Formula & Case & Functional & Remark & Fermi-referenced Mo 3d5/2 XPS binding energy calibrated to a single measured peak [eV] & Molybdenum 3d5/2 core-electron binding energy shift (ΔCEBE) from the same level in the substrate [eV] & ΔBE_initial(Mo 3d5/2) vs. substrate peak [eV] & Relaxation contribution to the Mo 3d5/2 chemical shift with respect to the substrate peak [eV] \\
\hline
bare Mo(110) & surface Mo atom (bonded to 10 Mo, and to N of the adsorbate; 0.1 Å above the adsorbate-free surface's top heavy atom; one of 3 alike) beside the adsorbed product of the step NH2* → NH* + H* (earlier: NH2 is adsorbed alone), coverage 0.89 per nm² & r2SCAN ΔSCF on r2SCAN+rVV10 geometries & the product may have lower forms & 227.91 & 0.02 & 0.14 & -0.12 \\